Al1 Ga1 N2 (Cm), neutral Ga on the Al site (Ga$_\text{Al}$) (site 1 of 3), 24-atom host supercell
functional: DFT-PBEsol
mean outward shift of the defect site's first shell of neighbours: 0.042 Å
largest shift of a host atom: 0.048 Å

HfTiN (Cmmm), neutral N vacancy (next to 2 Hf and 4 Ti), 24-atom cell
functional: DFT-r2SCAN
mean outward shift of the defect site's first shell of neighbours: 0.046 Å
largest shift of a host atom: 0.100 Å

smithsonite (ZnCO$_3$) (R-3c), neutral Zn on the C site (Zn$_\text{C}$), 40-atom host supercell
functional: DFT-PBEsol
mean outward shift of the defect site's first shell of neighbours: 0.472 Å
largest shift of a host atom: 0.472 Å

NbNiSi (F-43m), neutral Ni-on-Nb antisite, 24-atom cell
functional: DFT-PBEsol
mean outward shift of the defect site's first shell of neighbours: 0.065 Å
largest shift of a host atom: 0.127 Å